Task: estimate the r2SCAN meta-GGA result for the (10-1) facet of monoclinic Sc<sub>5</sub>O<sub>6</sub> (scandium oxide) (C2/m).
Answer: E<sub>vac</sub> − E<sub>F</sub> 1.80 eV

Q: What does r²SCAN+rVV10 give for the (105) facet of orthorhombic Si1 Te2 Y3 (Immm)?
A: The E<sub>vac</sub> − E<sub>F</sub> is 3.30 eV.

Q: What does HSE06 hybrid DFT give for monoclinic C2 F5 La1 N4 Sr3 (Cm)?
A: The calculated E<sub>g</sub> (direct) is 5.63 eV, the D<sub>calc</sub> is 4.41 g/cm³ and the formation energy with respect to competing phases is 17 meV/atom.

Q: What does r²SCAN+rVV10 give for SiH (P-3m1)?
A: The bulk modulus K is 25 GPa.